DFT results

the Bethe-Salpeter equation (on r2SCAN's bands) run on ScGaCl₄ (P2/c) finished: BSE binding energy of the lowest singlet exciton = 0.780 eV, energy of the first bright exciton relative to the lowest singlet exciton = 0.000 meV, total oscillator strength density of the lowest-lying bright exciton = 0.61 per nm³, energy of the lowest singlet exciton relative to the lowest triplet = 99.4 meV
the Bethe-Salpeter equation (on r2SCAN's bands) run on sodium stannite (P2₁2₁2₁) finished: BSE binding energy of the lowest singlet exciton = 0.605 eV, energy of the first bright exciton relative to the lowest singlet exciton = 0.000 meV, energy difference ΔE between the first non-dark singlet state and the lowest singlet state = 0.000 meV, total oscillator strength density of the lowest-lying bright exciton = 2.81 per nm³, oscillator strength f of the lowest-energy bright exciton, maximized over light polarization = 8.4 per nm³, energy of the lowest singlet exciton relative to the lowest triplet = 573.6 meV
the Bethe-Salpeter equation (on r2SCAN's bands) run on BWO (I4̄2m) finished: BSE binding energy of the lowest singlet exciton = 0.428 eV, energy of the first bright exciton relative to the lowest singlet exciton = 0.000 meV, total oscillator strength density of the lowest-lying bright exciton = 0.20 per nm³, energy of the lowest singlet exciton relative to the lowest triplet = 200.6 meV
the Bethe-Salpeter equation (on r2SCAN's bands) run on lithium hydroxide (P4/nmm) finished: BSE binding energy of the lowest singlet exciton = 1.491 eV, energy of the first bright exciton relative to the lowest singlet exciton = 0.000 meV, energy difference ΔE between the first non-dark singlet state and the lowest singlet state = 0.000 meV, total oscillator strength density of the lowest-lying bright exciton = 5.14 per nm³, oscillator strength f of the lowest-energy bright exciton, maximized over light polarization = 7.7 per nm³, energy of the lowest singlet exciton relative to the lowest triplet = 266.4 meV
the Bethe-Salpeter equation (on r2SCAN's bands) run on Ti₂O₃(OH)₂·2H₂O (C2/m) finished: BSE binding energy of the lowest singlet exciton = 1.281 eV, energy of the first bright exciton relative to the lowest singlet exciton = 191 meV, energy difference ΔE between the first non-dark singlet state and the lowest singlet state = 0.000 meV, total oscillator strength density of the lowest-lying bright exciton = 2.86 per nm³, oscillator strength f of the lowest-energy bright exciton, maximized over light polarization = 8.6 per nm³, energy of the lowest singlet exciton relative to the lowest triplet = 26.2 meV
the Bethe-Salpeter equation (on r2SCAN's bands) run on NH₄Cl₃ (P4̄2m) finished: BSE binding energy of the lowest singlet exciton = 1.893 eV, energy of the first bright exciton relative to the lowest singlet exciton = 1314 meV, energy difference ΔE between the first non-dark singlet state and the lowest singlet state = 1314 meV, energy of the lowest singlet exciton relative to the lowest triplet = 652.4 meV
the Bethe-Salpeter equation (on r2SCAN's bands) run on Mg₂ScTaO₆ (R3), gap: G0W0 finished: BSE binding energy of the lowest singlet exciton = 1.228 eV, energy of the first bright exciton relative to the lowest singlet exciton = 0.000 meV, energy difference ΔE between the first non-dark singlet state and the lowest singlet state = 0.000 meV, total oscillator strength density of the lowest-lying bright exciton = 0.36 per nm³, oscillator strength f of the lowest-energy bright exciton, maximized over light polarization = 1.1 per nm³, energy of the lowest singlet exciton relative to the lowest triplet = 223.5 meV
the Bethe-Salpeter equation (on r2SCAN's bands) run on CrVO4-type indium(III) phosphate (Cmcm), gap: G0W0 finished: BSE binding energy of the lowest singlet exciton = 0.523 eV, energy difference ΔE between the first non-dark singlet state and the lowest singlet state = 0.000 meV, energy of the lowest singlet exciton relative to the lowest triplet = 61.5 meV
the Bethe-Salpeter equation (on r2SCAN's bands) run on RbKO (P4/nmm) finished: BSE binding energy of the lowest singlet exciton = 0.558 eV, energy of the first bright exciton relative to the lowest singlet exciton = 305 meV, total oscillator strength density of the lowest-lying bright exciton = 1.56 per nm³, oscillator strength f of the lowest-energy bright exciton, maximized over light polarization = 2.3 per nm³
the Bethe-Salpeter equation (on r2SCAN's bands) run on KNaSbF₇ (P3) finished: BSE binding energy of the lowest singlet exciton = 1.508 eV, energy of the first bright exciton relative to the lowest singlet exciton = 0.000 meV, total oscillator strength density of the lowest-lying bright exciton = 0.25 per nm³
the Bethe-Salpeter equation (on r2SCAN's bands) run on CHAsO (Cmc2₁) finished: BSE binding energy of the lowest singlet exciton = 0.313 eV, energy of the first bright exciton relative to the lowest singlet exciton = 0.000 meV, total oscillator strength density of the lowest-lying bright exciton = 0.97 per nm³, oscillator strength f of the lowest-energy bright exciton, maximized over light polarization = 2.9 per nm³
the Bethe-Salpeter equation (on r2SCAN's bands) run on KTaO3 (Pm-3m) finished: BSE binding energy of the lowest singlet exciton = 0.252 eV, energy of the first bright exciton relative to the lowest singlet exciton = 16 meV, energy difference ΔE between the first non-dark singlet state and the lowest singlet state = 16 meV, total oscillator strength density of the lowest-lying bright exciton = 4.22 per nm³, oscillator strength f of the lowest-energy bright exciton, maximized over light polarization = 4.2 per nm³